Simulation summary

Neutral P on the Au site in InAuAl2P4 in Pmm2, No. 25 (vs. pure elements, 32 atoms/cell) was studied in revPBE+D3(BJ) (remark: doubtful: it includes the strain energy of another functional's geometry), where its defect formation energy equals -0.86 eV.
Within r²SCAN+D3(BJ), a neutral S vacancy (site 3 of 7) in W4SeS7 in Cm (24-atom cell, from the pure elements) is found to have a defect formation energy of 3.60 eV.